Computed values

| formula | space group | case | theory | remark | result |
|---|---|---|---|---|---|
| interstitial sodium near the interface of SiO2 on Si3N4 | - | 4.4 Å from interface 2 in a-Si3N4, bonded to 4 N for q = +1 and to 4 N for q = -1 | TASK | one site in one model; a metastable level in HSE06; the same calculation in HSE06 missed its lab check | ε(+1/0) − E_VBM, a-Si3N4 2.55 eV; ε(0/-1) − E_VBM, a-Si3N4 1.00 eV |
| interstitial Ge in organosilicate glass (SiCOH) with CH2 making up a quarter of the inter-silicon bridges | - | charge +2 e, most stable site in each amorphous cell, cell-averaged | r2SCAN | this method missed its lab check; the glass is a bond-switching model | shortest Ge–X distance (X = any atom) 2.02 Å |
| gaseous Ru(CH3N(CH3)NH)F4 | - | - | ωB97M-V//ωB97X-D3(BJ) | the quartet is spin-contaminated, so the true gap may be twice this; spin-contaminated; a ground state's spin is unsure | energy of the quartet relative to the doublet 10.4 kJ/mol |
| wurtzite AlN | P6_3mc | S substituting for N, total spin moment of 0 μB in the +1 charge state and 1 μB in the 0 charge state | r2SCAN + one-dimensional multiphonon theory with HSE06 coupling | from an extrapolated curve; other routes probably dominate; such values missed their lab check badly, and real capture can be far faster | electron capture cross section by direct multiphonon emission at room temperature for the defect in charge state +1 1.7e-15 cm² |
| hydroxylated w-ZnO(0001) with a bridging OH coverage of 5.6 nm⁻² | - | Ti atom (in C9H21O3Ti; bonded to 3 O, and to 2 O of the surface) of the adsorbed product of the step O-H* + Ti(OiPr)4 → O-Ti(OiPr)3* + iPrOH, at a coverage of 0.92/nm² | r2SCAN on r2SCAN+rVV10 geometries | the slab has an unscreened polarization field; the product may have lower forms | Bader charge on Ti in the ground state 2.23 e; atoms-in-molecules (AIM) charge on Ti with the core vacancy present and its charge counted 2.02 e; adsorbate's uptake of Bader electrons in response to core ionisation (overstates the charge transfer) 0.54 |
| gas-phase dissociative electron attachment e⁻ + Ir(iPr-amd)(C2H4) → Ir(iPr-amd)⁻ (rearranged) + C2H4 | - | iPr-amd: N,N'-diisopropylacetamidinato | r2SCAN-D4//ωB97X-D3(BJ) | not checked against measurements; includes a large, rough spin-orbit shift; a ground state's spin is unsure | thermochemical reaction threshold ΔE(0 K) 1.88 eV |
| the reaction RhO(MeCp)* → RhO* + (MeCp)* on Rh(100) | - | - | harmonic transition-state theory on rev-vdW-DF2 | this method missed its lab check on barriers; a bond is so stretched that an adsorbate may be little more than its pieces | 200 °C forward rate constant, log10(k/s⁻¹) 5.8; 300 °C forward rate constant, log10(k/s⁻¹) 6.9; 400 °C forward rate constant, log10(k/s⁻¹) 7.8 |
| amorphous In-Ga-Zn-O (In:Ga:Zn = 2:3:1) | - | Ga atom (bonded to 4 O; 3.59 Å from the defect) at an O vacancy with one H 2.9 Å away (charge -1; as H on metal; the missing O was bonded to 1 In and 2 Ga; the metals nearest to the vacant site are Ga at 1.4 Å, Ga at 1.6 Å, In at 2.2 Å, Ga at 2.8 Å and Ga at 3.5 Å) | LAK on r2SCAN geometries | such values missed their lab check; a learned potential made the glass; metals trap two of the electrons, and in HSE06 such forms are almost never as stable as charge +1 | C_Q (e²qQ/h) of ⁷¹Ga 20.3 MHz |